Formula & Space group & Case & Theory & Result \\
\hline
triclinic Ag₂S₄O₁₃ & P1, No. 1 & - & r2SCAN+rVV10 & magnetic moment per atom 0.00 μB/atom \\
orthorhombic Li₄Mn₂P₃ & Imm2, No. 44 & double counting: fixed, kelvin: 600 & PBEsol+DMFT at 600 K with a fixed double counting & magnetic-ion share of the DMFT DOS at the gap edge where that share is smaller (0 if gapless or if a wide band sets the gap) 0.0 % \\